Simulation summary

Task: estimate the r2SCAN result for one nitrogen atom introduced into the amorphous Ta$_{50}$C$_{25}$N$_{25}$ structure (mean value for the set of cells) (remark: not checked against measurements; a cell of the glass isn't fully settled; the settled glass's own saddles weren't calculated, which makes the barrier unsure; leaves out a cell with no converged saddle; exchange with the host's own atoms wasn't searched, and may be easier; a learned potential made the glass).
Answer: zero-point vibrational correction to E$_{P}$ from N$_{2}$ gas 0.00 eV

Q: What does r2SCAN give for one chlorine atom introduced into the amorphous W$_{36}$Si$_{14}$N$_{50}$ structure (mean value for the set of cells) (remark: not checked against measurements; a cell of the glass isn't fully settled; the settled glass's own saddles weren't calculated, which makes the barrier unsure; leaves out a cell with no converged saddle; a learned potential made the glass)?
A: The zero-point vibrational correction to E$_{P}$ from Cl$_{2}$ gas is 0.02 eV and the ZPE correction to E$_{D}$ is 0.00 eV.

Task: estimate the r2SCAN result for an extra S atom in amorphous WN (mean over cells) (remark: not checked against measurements; an unconverged hop may be higher; a learned potential made the glass).
Answer: zero-point correction to the activation energy of permeation (from triplet S2 gas) 0.03 eV